Calculated properties

compound	symmetry	functional	result
Ti₂Ge	No. 140	DFT (r2SCAN)	abs. cross section per particle volume (small sphere in water, 400–700 nm) 15 μm²/μm³; abs. cross section per particle volume (small sphere in water, 700–1350 nm) 5.1 μm²/μm³
KCeMgBr₆	No. 163	r²SCAN+U	cell volume per atom 36.0 Å³ per atom
Y₂GaGe	No. 38	DFT (r2SCAN)	Ge 4s PDOS per atom integrated over occupied states 1.3; barycentre of the filled part of the Ge 4s band referenced to the Fermi energy -8.66 eV; Ge 4p PDOS per atom integrated over occupied states 3.0; barycentre of the filled part of the Ge 4p band referenced to the Fermi energy -2.53 eV
K₃La₃PaS₈	No. 166	r²SCAN+rVV10	Pa 5f PDOS per atom integrated over occupied states 1.8; occupied Pa 5f band center relative to the valence band maximum -1.28 eV; S 3p PDOS per atom integrated over occupied states 4.7; occupied S 3p band center relative to the valence band maximum -3.36 eV
SrNiZnGe₂	No. 119	DFT (r2SCAN)	product of resistivity and electron mean free path along the least favourable axis 14.8 ×10⁻¹⁶ Ω m²
Sr₂BiIn₃O₈	No. 160	DFT (r2SCAN)	valence-band hole effective mass within the ab plane 5.5 mₑ; mh* along c 0.48 mₑ
Y₂AgGe₂	No. 12	DFT (r2SCAN)	⟨V_Bader⟩(Y) 17.2 Å³; ⟨V_Bader⟩(Ag) 21.8 Å³; ⟨V_Bader⟩(Ge) 25.9 Å³
Tl₃CeAc₂Se₆	No. 12	r²SCAN+rVV10	average electron effective mass 12.00 mₑ